compound	system	theory	remark	core-level Zn 2p binding-energy shift (relative to its element's mean in the defect-free film) [eV]
amorphous InGaZnO4 cooled from the melt at 270 K/ps	Zn atom (neighbours O at 1.79, 1.84 and 2.07 Å; nearest metal In at 2.94 Å; 2.11 Å from the defect) at an O vacancy (charge +2; the missing O was bonded to 1 In, 1 Ga and 1 Zn; nearest metals Zn at 2.1 Å, In at 2.5 Å, Ga at 3.0 Å, Ga at 3.1 Å and Ga at 3.5 Å)	LAK ΔSCF on r2SCAN geometries	not checked against measurements; a learned potential made the glass; without the cell's charged background, about 0.2 eV higher per unit of positive charge	0.90